h-BN, N–vacancy defect pair (N_B–Va_B), at the measured lattice, charge +1, spin 1, about C2v symmetry, nucleus: B with 3 N at 1.42 to 1.44 Å, 2.5 Å from the atom with the most spin, mean of 2 alike by PBEsol on HSE06 geometries -> isotropic ¹¹B hyperfine coupling a -1.19 MHz, axial ¹¹B hyperfine coupling b (A∥ = a + 2b) -0.61 MHz, quadrupole coupling eQVzz/h of ¹¹B 3.28 MHz, net spin on the atom (in its Voronoi cell) 0.025 electrons